Computed values

1. SnSi2CGe2 (space group P3m1), (11-20) facet, film thickness 7.6 Å: DFT (PBEsol) (remark: doubtful) WF 4.62 eV
2. CrSBr (chromium sulfide bromide) (space group Pmmn), nanosheet, number of layers: 1: DFT-LDA electron affinity (EA) 5.60 eV
3. CsICl2 (cesium dichloroiodide) (space group R-3m), (10-10) facet, film thickness 7.2 Å: DFT (PBEsol) specific surface energy 0.10 J m-2
4. Ag2Cd (space group Immm), (010) facet, film thickness 8.3 Å: DFT (PBE) mean nearest-neighbor separation 2.938 Å, vertical distance between the film's topmost and bottommost nuclei 6.317 Å, shortest interatomic distance 2.927 Å
5. Nb3VN4 (space group P-6m2): DFT (PBE) near-Fermi-level density of states (DOS, window half-width ≈ 0.2 eV) 0.270 states/eV per atom
6. TiTa2N3 (space group I4/mmm): DFT (PBEsol) near-Fermi-level density of states (DOS, window half-width ≈ 0.4 eV) 0.416 states/eV per atom
7. Mo2W2HO11 (space group I4mm): DFT (PBE) a-axis lattice constant 7.531 Å, c 8.135 Å
8. V4Co3Ni5Sn4 (space group P-43m): AM05 theoretical electronic band gap 0.00 eV
9. Ru2Rh (space group C2/c), (001) surface, 10.6 Å film: LDA (VWN) near-Fermi-level density of states (DOS, window half-width ≈ 0.2 eV) 1.186 states/eV per atom
10. FePtNi (space group P1): EAM (force field) cell volume per atom 12.0 Å3/atom
11. Pt3Ni5Si8 (space group Pm): r2SCAN meta-GGA (remark: doubtful: it includes the strain energy of another functional's geometry) E_f -0.55 eV atom⁻¹
12. TaW2C3 (space group P-6m2): PET-OMat-S (machine-learned potential) cell volume per atom 10.9 Å3/atom
13. Hf3Ti3C2N4 (space group Cm): DFT (PBEsol) near-Fermi-level density of states (DOS, window half-width ≈ 0.4 eV) 0.303 states/eV per atom
14. delafossite copper indium oxide: SevenNet-l3i5 (machine-learned potential) E_f -1.15 eV atom⁻¹
15. InAl2 (space group P-3m1), (10-10) facet, film thickness 8.0 Å: DFT (PBE) near-Fermi-level density of states (DOS, window half-width ≈ 0.2 eV) 0.493 states/eV per atom
16. YSi2TaO8 (space group I-4), neutral V_Si (site 1 of 2), periodic cell with 24 atoms: DFT (PBEsol) theoretical largest gap near EF 2.809 eV, theoretical ε(lowest unoccupied) − ε(highest occupied) 0.041 eV